Mg2PbSn2S5 in I4/mmm, +2% biaxial strain in the (001) plane / PET-OMat-S (machine-learned potential) / energy relative to the unstrained cell 6.948 meV/atom / mean in-plane stress, positive in tension 2.289 GPa
2H-WSSe, under biaxial strain of -2% in the (0001) plane / GFN1-xTB (tight binding) / energy relative to the unstrained cell 10.11 meV/atom / mean in-plane stress, positive in tension -4.750 GPa
ordered In₀.₇₅Ga₀.₂₅N in Cm, under biaxial strain of +2.4% in the (001) plane / CHGNet 0.3.0 (machine-learned potential) / energy relative to the unstrained cell 6.375 meV/atom / mean in-plane stress, positive in tension 2.881 GPa
MgZn2O3 in P3m1, +1.5% biaxial strain in the (0001) plane, other dimensions held / rigid-ion Morse (force field) / energy relative to the unstrained cell 5.174 meV/atom / mean in-plane stress, positive in tension 4.518 GPa
CrTi₂VC₄ in C2/m, under biaxial strain of +0.8% in the (100) plane / MACE-MPA-0 (machine-learned potential) / energy relative to the unstrained cell 1.987 meV/atom / mean in-plane stress, positive in tension 4.297 GPa
KTaO3 in Pm-3m, -1.5% uniaxial strain along [110] / DFT-PBEsol / energy relative to the unstrained cell 2.733 meV/atom / uniaxial stress, positive in tension -4.375 GPa
ordered InSe₀.₇₅S₀.₂₅, 2D sheet, biaxial in-plane strain ε = +2.4% / DFT (r2SCAN) / energy relative to the unstrained cell 8.970 meV/atom / mean in-plane stress, positive in tension 1.679 N/m / hole mass (harmonic mean over directions) 3.719 m_e
Al2AsSb in P-4m2, -1% uniaxial strain along [100] / SevenNet-l3i5 (machine-learned potential) / energy relative to the unstrained cell 0.503 meV/atom / uniaxial stress, positive in tension -0.613 GPa